crystal, symmetry, system, method, remark, result
WPF, P-6m2, -, LDA, -, electronic DOS in a window of about ±0.2 eV centered on the Fermi energy 0.893 states/eV per atom
Cd3Cu5, "Pmm2, no. 25", -, revPBE+D3, -, electronic DOS in a window of about ±0.2 eV centered on the Fermi energy 0.321 states/eV per atom
hcp Nb, "P6_3/mmc, no. 194", -, GGA-PBE, -, electronic DOS in a window of about ±0.2 eV centered on the Fermi energy 1.404 states/eV per atom; average band velocity magnitude at E_F 4.581 10⁵ m/s; energy relative to bcc 296.4 meV per atom
AuAg3, "Pmmn, no. 59", "+2.4% strain along [010], no Poisson relaxation", GGA-PBEsol, -, electronic DOS in a window of about ±0.2 eV centered on the Fermi energy 0.241 states/eV per atom; longitudinal stress in uniaxial tension (+) or compression (−) 4.377 GPa
Sc2HgO2Te2, R3m, -, PBE+D3(BJ), -, electronic DOS in a window of about ±0.2 eV centered on the Fermi energy 0.335 states/eV per atom
ordered Sn0.5Ge0.5Se2, "P-3m1, no. 164", (0001) plane strained biaxially by -1%, PBE+D3(BJ), -, electronic DOS in a window of about ±0.2 eV centered on the Fermi energy 0.185 states/eV per atom; E_strain 1.699 meV per atom; mean in-plane normal stress in the tension-positive convention -1.064 GPa
MnMoB2, "I-4m2, no. 119", in the WMoB2 lattice, GGA-PBE, -, electronic DOS in a window of about ±0.2 eV centered on the Fermi energy 0.453 states/eV per atom; spin polarisation of the electronic states near the Fermi level -9.63 %; max. atomic spin moment m_s 2.264 μ_B
In4O4SSe, "Pmmm, no. 47", -, GGA-PBE, doubtful, electronic DOS in a window of about ±0.2 eV centered on the Fermi energy 0.025 states/eV per atom